| Compound | Space group | Case | Theory | Remark | Result |
|---|---|---|---|---|---|
| ordered CdSe0.5S0.5 | I-42d | temperature: 300, bands: hse06, carriers: electrons, doping: 19 | AMSET without the carriers' screening of phonons (r2SCAN's bands fitted to HSE06's, with spin-orbit coupling) | - | mobility of electrons at 300 K by AMSET 320 cm²/(V s); mobility of electrons at 300 K by AMSET along the second-best axis 309 cm²/(V s); share of polar phonons in the pure crystal's scattering of electrons at 300 K 93 %; rate at which polar phonons scatter electrons in the pure crystal at 300 K 34.8 per ps; mobility with 10¹⁹ electrons per cm³ at 300 K by AMSET 167 cm²/(V s); conductivity with 10¹⁹ electrons per cm³ at 300 K by AMSET 267 S/cm |
| GaSiO3 | C2/c | - | r2SCANh | - | calculated band gap 5.41 eV |
| CdAlSbTe | R3m | - | an optimally tuned hybrid with spin-orbit coupling | - | calculated band gap 1.63 eV |
| Cs3P7 (111) surface | P4_1 | - | r²SCAN | perhaps lowered by a distortion | surface energy 0.17 J/m² |
| smirnite (Bi2O2(TeO3)) | - | - | r²SCAN | - | bulk modulus 46 GPa |
| ordered GeTe0.25Se0.75 | R3m | - | r2SCAN+rVV10 | - | energy of formation -0.13 eV per atom |
| La2PtGe | Amm2 | - | r²SCAN | - | shear modulus 27 GPa; Young's modulus 72 GPa |
| SiPN3 | Cc | - | G0W0 with the Bethe-Salpeter equation (from r2SCAN) | - | calculated optical gap by G0W0 and the Bethe-Salpeter equation 6.10 eV; energy of the lowest direct exciton by G0W0 and the Bethe-Salpeter equation 6.18 eV; calculated binding energy of the exciton that the optical gap counts 0.61 eV |
| TaNb2C2 (0001) surface | R-3m | - | r²SCAN | - | work function 4.60 eV |
| YSi2 (yttrium disilicide) | Cmmm | - | r2SCAN, from the optical spectrum | - | plasma energy of the free electrons 3.45 eV |
| Sc2OSe2 | C2/m | - | r²SCAN | - | energy of formation -2.56 eV per atom |
| Ag2HgGeSe4 | I-4 | - | r2SCAN+rVV10 | - | net moment 0.00 μB per atom |